At the r2SCAN+U level, CrSc2ZnO6 (#1) shows a max. atomic moment of 1.70 Bohr magnetons and an energy change from FM to the most stable non-FM ordering of 5 meV per magnetic atom. According to r2SCAN+U+rVV10, TiNi2BiO6 (#19) (remark: the magnetic order is undecided) has a max. atomic moment of 1.67 Bohr magnetons, a Js of 0.21 T and an energy change from FM to the most stable non-FM ordering of 0.0 meV per magnetic atom.